- interstitial W atom in phosphosilicate glass with P/Si ratio 1/8, mean of per-cell minimum-energy sites: HSE06 on r2SCAN geometries (remark: not checked against measurements; the glass is a bond-switching model; this method may prefer other sites) (3+/2+) thermodynamic transition level above the valence band edge 1.61 eV, (2+/+) thermodynamic transition level above the valence band edge 2.20 eV
- gas-phase dissociative ionization e⁻ + PMe2(OtBu) → PMe(OtBu) + CH3⁺ + 2 e⁻: CCSD(T)//ωB97X-D3(BJ) (remark: not checked against measurements) 0 K thermochemical threshold energy 12.84 eV
- H2O(a) → OH(a) + H(a) on Ru(10-15) precovered with 1.2 2,3-dimethylbutadiene/nm², 1.69 nm² cell, dmbd: 2,3-dimethylbutadiene: RPBE//rev-vdW-DF2 (remark: the clean surface's cell may differ in width) ETS(covered) − ETS(clean), both relative to the gas phase 0.01 eV
- bare Pt(111), reaction WCl4* → WCl3* + Cl* (further dissociation; following WCl5 → WCl4* + Cl*; the grafted W is bonded to three Pt of the surface), 1.07 nm² cell: transition-state theory on r2SCAN+rVV10 (remark: not checked against measurements; its electronic state is in doubt) log10 of the rate coefficient for crossing the barrier, in s⁻¹, at 100 °C 10.7, log10 of the rate coefficient for crossing the barrier, in s⁻¹, at 200 °C 11.1, log10 of the rate coefficient for crossing the barrier, in s⁻¹, at 300 °C 11.4, log10 of the rate coefficient for crossing the barrier, in s⁻¹, at 400 °C 11.6
- Lu-doped polar orthorhombic ZrO2 (Pca2₁) with Lu on 6.25% of cation sites and charge-compensating vacancies on 1.56% of O sites, (111) film, +2% biaxial strain, Zr30Lu2O63 SQS cell, homogeneous polarization switching with polar and spacer layers interchanged: HSE06 on r2SCAN+rVV10 geometries (remark: not checked against measurements) ΔEsw (switching barrier) 15.6 meV per formula unit
- freestanding (010)-oriented Hf0.5Zr0.5O2 thin film 8 cation layers thick, cut from the ferroelectric orthorhombic Pca2_1 phase, P ∥ c, alternating Hf/Zr planes, 2 H2O(ads)/27 Å² on each face: HSE06 on r2SCAN+rVV10 geometries (remark: the same calculation in r2SCAN+rVV10 missed its lab check) E_surf (mean of both faces, relative to the crystal and free H2O at 0 K) -0.07 J m-2, total-energy change on adsorption per H2O added to the pristine slab (negative if stabilizing) -1.569 eV
- wurtzite ZnO (P6_3mc, #186), Cu-on-Zn substitution neighboring a N-on-O substitution, charge 0, Cs symmetry, local vibrational mode: the only one, mainly a stretch of Cu-N: DFT-r2SCAN (remark: may lie within the host's longitudinal optical band) proportion of the vibrational mode's kinetic energy localised on the nitrogen of the defect 0.82, kinetic energy fraction of the mode localized on a Cu neighbor at 1.84 Å from the defect N 0.08, vibration angle of the defect's N atom with respect to the c-axis 65 deg
- bixbyite In2O3 (Ia-3), Mo on In's site next to a vacancy of In, on the In site with 6 O neighbours at a mean 2.19 Å and the In site with 6 O neighbours at a mean 2.19 Å, net spin 0 μB at charge +2 and 1 μB at charge +1, in a metastable form at charge +1: r2SCAN + one-dimensional multiphonon theory with HSE06 coupling (remark: one charge is never the lowest (negative U); the host also self-traps holes; the repulsion is overstated; such values missed their lab check badly, and real capture can be far faster) hole capture cross section by direct multiphonon emission at room temperature for the defect in charge state +1 4e-23 cm²
- CoCl2 + AlH(CH3)2 → CoHCl + Al(CH3)2Cl (gas-phase ligand exchange): ωB97M-V//ωB97X-D3(BJ) (remark: not checked against measurements) enthalpy of reaction at 298 K -16.5 kJ mol⁻¹, ΔrG(100 °C, 1 bar) -18.9 kJ mol⁻¹, ΔrG(200 °C, 1 bar) -20.2 kJ mol⁻¹, ΔrG(300 °C, 1 bar) -21.6 kJ mol⁻¹, ΔrG(400 °C, 1 bar) -23.1 kJ mol⁻¹
- H in place of one Pd atom in the top plane of the Pd(100) surface, H sits at the side of the vacancy, whose formation is included: r2SCAN+rVV10 on rescaled rev-vdW-DF2 geometries (remark: the same calculation in rev-vdW-DF2 missed its lab check on pure metals) E_f(H_Pd) with μ_H = ½ E(H2, g) and μ_Pd from bulk Pd 0.12 eV, solute segregation energy (zero at the corresponding site 3.9 Å deep, negative where this site is more stable) -0.77 eV
- amorphous InZnO_x (In/Zn = 1/5), Zn atom (bonded to 3 O at 1.86 to 1.94 Å), melt-quench model no. 6, without defects: r2SCAN with semicore states (remark: such values missed their lab check; a learned potential made the glass) C_Q(⁶⁷Zn) 52.9 MHz
- Si on Hf's site near the interface of Hf0.5Zr0.5O2/SiO2 on Si(001), 0.8 Å into the amorphous SiO2 from interface 2, the first interface of SiO2 with Hf0.5Zr0.5O2, at a site bonded to 5 O, Fermi level at the VBM of Si, against Si and hcp Hf: DFT-HSE06 (remark: one site in one model; includes a wider rearrangement of the stack; not converged with the cell's size; a hybrid's energy for a metal is a doubtful reference; not checked against measurements) E_form(q = 0) 2.38 eV
- pristine In0.5Ga0.5As(110), etch step COF2(g) → COF (on 1 As) + F (on 1 In) (COF2 breaking its C-F bond), periodic slab with a lateral area of 1.46 nm²: r2SCAN+rVV10 (remark: the alloy is an ordered stand-in; the saddle covers only a later part of the step; charges from the smooth valence density) net atomic charge of the reacting As in the TS from Bader analysis -0.31 e, net atomic charge of the reacting In in the TS from Bader analysis 0.92 e, net atomic charge of the reacting C in the TS from Bader analysis 1.63 e, net atomic charge of the reacting F in the TS from Bader analysis -0.66 e
- polar orthorhombic (Pca21) ZrO2 with Sn on 6.25% of the cation sites, clamped to the polar phase's (001) plane at +2% biaxial strain, in its own lowest orientation, one quasi-random Zr30Sn2O64 cell: HSE06 on r2SCAN+rVV10 geometries (remark: not checked against measurements) energy of the highest filled state with respect to the polar Pca2_1 film's, with the anions as the alignment reference -0.02 eV, lowest unoccupied level relative to that of the polar Pca21 film, aligned at the anions 0.02 eV
- reactant complex of the gas-phase reaction Ru(cyclo[CHCHCHCHN])(EtCp) + Si(OH)3(Si(OH)3) → Ru(cyclo[CHCHCHCHN])(Si(OH)3) + Si(OH)3(cyclo[C(CH2CH3)CHCHCHCH]), singlet; second reactant: a molecular model of an oxygen vacancy, which is an Si-Si bond; surface modeled: silica: ωB97X-D3(BJ) Si–C separation for the bond created by the reaction 4.77 Å, Mayer bond order of the new Si–C bond made by the reaction 0.00
- In2Se2Te monolayer, α-In2Se3 structure, selenium-indium-selenium-indium-tellurium from the bottom, coherent P reversal, clamped lattice, initial state: fourfold metal bottom, sixfold top, s = path length in all-atom coordinates, polar form = fourfold metal below: r2SCAN+rVV10 (remark: not checked against measurements; rough, as the gap is nearly or fully closed) energy with respect to the initial configuration at s = 0.38 Å 7.4 meV per 5-atom cell, energy with respect to the initial configuration at s = 0.77 Å 22.7 meV per 5-atom cell, energy with respect to the initial configuration at s = 1.16 Å 40.4 meV per 5-atom cell, energy with respect to the initial configuration at s = 1.54 Å 52.5 meV per 5-atom cell, energy with respect to the initial configuration at s = 1.93 Å 56.9 meV per 5-atom cell, energy with respect to the initial configuration at s = 2.34 Å 60.8 meV per 5-atom cell